DFT results

compound & symmetry & case & theory & surface energy [J/m²] \\
\hline
Fe3AlSi2 & P4/mmm & (102) surface, no spin & DFT-r2SCAN & 2.76 \\
cubic osmium vanadium germanide Os$_2$VGe & Fm-3m & (331) surface & r²SCAN+rVV10 & 2.34 \\
PdSn2 & I4/mcm & (101) surface & DFT-r2SCAN & 0.57 \\
orthorhombic barium lutetium tin selenide BaLu$_2$Sn$_2$Se & Pmmn & (001) surface & r²SCAN+rVV10 & 0.43 \\
orthorhombic lanthanum nickel indium hydride LaNiInH$_2$ & Amm2 & (102) surface, no spin & DFT-r2SCAN & 0.84 \\
tetragonal magnesium indium gallium selenide Mg$_5$In$_4$Ga$_4$Se$_{17}$ & I-4 & (100) surface & r²SCAN+rVV10 & 0.59 \\
SrLaAlZrO6 & R3 & (11-23) surface & DFT-r2SCAN & 1.33 \\
Ac4AsP3 & Pm-3m & (310) surface & r²SCAN+rVV10 & 0.99 \\